Computed values

[rev-vdW-DF2] H absorbed interstitially beneath the Si-terminated (10-11) surface of hexagonal MoSi2, least strongly bound atom of the H adlayer (9.8 nm⁻², 7 per cell), lowest-energy site at a depth of 2.15 to 4.3 Å, other adatoms remaining on the surface: vertical offset of H above the highest atoms of the clean substrate = -4.27 Å, shortest H–Si distance = 1.81 Å, shortest H–Mo distance = 1.85 Å, r(H···H) to the closest other H in the layer = 5.22 Å, atoms-in-molecules (AIM) charge of hydrogen = -0.50 e